Computed values

DFT-PBEsol gives Al2Te3 (Cc, monoclinic) (at p = 1.5 GPa) a volume of 29.6 Å^3/atom.